DFT results

formula; system; theory; remark; (+2/0) charge transition level above the VBM of amorphous Y₂O₃ [eV]
V_O near the a-Y₂O₃/a-SiO₂ interface; within a-SiO₂, 5.6 Å beyond interface 1, first shell of 2 Si; TASK; "one site in one model; includes a wider rearrangement of the stack; an unsure charge correction; the same calculation in HSE06 missed its lab check"; 1.36